DFT results

With r2SCAN+rVV10, we obtain for the reaction Hf(OtBu)4 → C16H35HfO4* + H* (by C-H scission; Hf(OtBu)4 = tetrakis(tert-butoxo)hafnium) at a full inhibitor layer of butanal (bound by butanal → C4H7O* + ½ H2; 3.8 per nm²) on pristine Ru(0001) (1.57 nm² cell) (remark: the inhibitors move aside, over an unknown barrier) a Bader charge of the reacting Ru atom at the transition state of 0.15 e, a Bader charge of the reacting C atom at the transition state of -0.20 e and a Bader charge of the reacting H atom at the transition state of -0.15 e.